{"formula": "Cl on O's site in amorphous In-Ga-Zn oxide (In:Ga:Zn = 4:2:3)", "case": "at an O site originally bonded to In at 2.07 Å, In at 2.10 Å, In at 2.17 Å, Fermi level at the conduction band minimum, against ½Cl2 and ½O2", "xc": "HSE06 (relaxed in HSE06)", "remark": "a learned potential made the glass; not checked against measurements; one site in one model; the ion has left its site, so it's more like an interstitial near a neutral vacancy", "formation energy in charge state -1 [eV]": 2.54}
{"formula": "single ruthenium adatom on two pseudomorphic layers of Pd on Ru(0001)", "xc": "transition-state theory on PBEsol with r²SCAN+rVV10's prefactor", "remark": "not checked against measurements; the added element's arrangement is assumed", "jump rate per path along the easiest diffusion direction at 25 °C [s⁻¹]": 5.1e+10, "jump rate per path along the easiest diffusion direction at 100 °C [s⁻¹]": 1.1e+11}
{"formula": "an N vacancy with added 2 F near the interface of Al2O3 on GaN(0001)", "case": "1.5 Å into the GaN from interface 1, the Ga face, (0001), of GaN against Al2O3", "xc": "r2SCAN meta-GGA", "remark": "one site in one model; shallow levels aren't counted", "sole stable charge state within the GaN band gap [e]": 1}
{"formula": "wurtzite beryllium monoxide", "sg": "P63mc, No. 186", "case": "vacancy-H pair (V_Be–H_i), in its lowest form at each charge", "xc": "DD-r²SCAN", "remark": "not checked against measurements", "charge-state +1 relaxation volume, Fermi level pinned to the valence band edge [Å3]": 3.7, "V_rel (q = +1, EF = CBM) [Å3]": 11.8, "linear strain dependence of the formation energy under in-plane biaxial tension on (001), defect charge +1, Fermi level pinned at the valence band edge [meV/%]": -24, "rate of change of the formation energy with uniaxial-stress tensile strain along [100], q = +1, Fermi energy at the valence band edge, lowest value over orientations [meV/%]": -19, "max ∂E_form/∂ε for [100] uniaxial stress, tension positive, maximum taken over orientations, charge state q = +1, εF = VBM [meV/%]": -3}
{"formula": "a-SiO2 with a surface Si-CH3 concentration of 4.1 × 10¹⁴ cm⁻²", "case": "etch step (*O)2Si(CH3)2 + HF(g) + NH3(g) → (*O)2SiF(CH3) + CH4(g) + NH3(g) (HF replacing CH3, with NH3 as the proton's relay), at the Si that starts bonded to O at 1.64, O at 1.65, C at 1.84 and C at 1.85 Å, whose 1.84 Å bond breaks, 1.45 nm² cell", "xc": "HSE06-D3(BJ)//r²SCAN+rVV10 with a CCSD(T) cluster correction", "remark": "not checked against measurements; a better way to the gas may need less; may include the release of crowding strain; one patch of a glass that a learned potential made; one site of one small amorphous model", "ΔE_des for removal of both gas-phase products [eV]": 0.41}
{"formula": "diamond (carbon)", "case": "substitutional Tc (Tc_C), in its lowest form at each charge", "xc": "HSE06 hybrid DFT", "elastic dipole P at charge +1, Fermi level at the valence band maximum, with Pij = P δij (positive for expansion of the host) [eV]": 38.4}
{"formula": "amorphous Ga-Zn-O with Ga:Zn = 2:1", "case": "O atom (bonded to 2 Ga and 1 Zn at 1.84 to 1.99 Å), defect-free, quenched sample 1", "xc": "r²SCAN with semicore states", "remark": "such values missed their lab check; a learned potential made the glass", "NQCC C_Q for ¹⁷O [MHz]": 5.53}
{"formula": "polar o-ZrO2 with 6.25% of the cations replaced by Y and 1.56% of the O sites left vacant as compensation", "case": "clamped to the polar phase's (111) plane at -2% biaxial strain, in its own lowest orientation, one quasi-random Zr30Y2O63 cell", "xc": "DFT-LDA", "remark": "not checked against measurements", "shortest pseudocubic lattice parameter [Å]": 5.007, "intermediate pseudocubic lattice parameter [Å]": 5.034, "longest pseudocubic lattice parameter [Å]": 5.172}
{"formula": "zinc-blende boron nitride", "case": "P-vacancy pair (P_N–V_N), in the lowest form on its migration path", "xc": "DFT (PBEsol)", "remark": "not checked against measurements", "lowest principal elastic dipole moment at charge +1 and EF = Ev (positive sign: defect expands the lattice) [eV]": 10.2, "middle of the three eigenvalues of the elastic dipole P, charge state q = +1, Fermi level pinned at the VBM, P > 0 for expansion [eV]": 26.4, "highest elastic dipole principal value for the defect with charge +1, Fermi level at the top of the valence band (expansion positive) [eV]": 27.8}
{"formula": "the gas-phase dissociative electron attachment e⁻ + NSi2H6 → SiH3N + SiH3⁻", "case": "parent molecule: disilylaminyl radical", "xc": "B2GP-PLYP-D3(BJ)//ωB97X-D3(BJ)", "remark": "not checked against measurements", "0 K thermochemical limit for the reaction [eV]": 2.79}
{"formula": "Sn substitutional at the Se site of freestanding single-layer InSe", "xc": "HSE06 hybrid DFT", "remark": "the defect holds the carrier little better than the perfect sheet does; such values missed their lab check", "(+/2+) thermodynamic transition level above the valence band edge [eV]": -0.44, "(+/2+) thermodynamic transition level below the conduction band edge [eV]": 2.71, "(+2/+1) charge transition level relative to the vacuum level [eV]": -6.87}
{"formula": "amorphous-phase In2O3", "case": "O atom (neighbours In at 2.04 Å (which has 5 O), In at 2.24 Å (5 O), In at 2.26 Å (6 O), In at 2.29 Å (7 O); 2.7 Å from the defect) at an O vacancy (charge 0; the missing O was bonded to 4 In; nearest metals In at 1.6 Å, In at 1.8 Å, In at 2.4 Å, In at 2.5 Å and In at 3.7 Å)", "xc": "r²SCAN ΔSCF", "remark": "not checked against measurements; a learned potential made the glass", "O 1s core-level shift (CLS) from the mean O binding energy in the pristine film [eV]": 0.36}